First-principles data

Within r2SCAN+rVV10//rev-vdW-DF2, solid Ga(CH5N)H3 (CH5N has SMILES CN) (molecular crystal, space group C2/c, 4 formula units per primitive cell) (remark: the same calculation in rev-vdW-DF2 missed its lab check on differences between like compounds) is found to have a static sublimation energy (no vibrations) of 81.8 kJ/mol and a sublimation enthalpy at 298 K of 76.6 kJ/mol. Within one-shot HSE06 on r2SCAN+rVV10 orbitals and geometries, the 10-cation-layer rutile (P42/mnm) SnO$_{2}$(100) slab in vacuum (zero adsorbate coverage) (remark: not checked against measurements; a one-shot gap may be too wide; the k-mesh can miss a band edge) is found to have an electron affinity (from the bulk band edge, mean of both faces) of 6.38 eV.